{"compound": "cubic YScO3", "space_group": "No. 221", "method": "DFT (PBEsol)", "remark": "doubtful: it includes the strain energy of another functional's geometry", "formation energy from the elements [eV atom⁻¹]": -3.15}
{"compound": "L12 Pt3In", "space_group": "Pm-3m", "method": "PBE+rVV10L", "formation energy from the elements [eV atom⁻¹]": -0.36}